Simulation summary

crystal; space group; system; method; shortest P–C bond length, q = +1 [Å]; off-centre displacement of the P atom at charge +1 [Å]; shortest P–C bond length, q = 0 [Å]; off-centre displacement of the P atom at charge 0 [Å]
C; Fd-3m; P on C's site; DD-RSH-CAM; 1.69; 0.00; 1.69; 0.01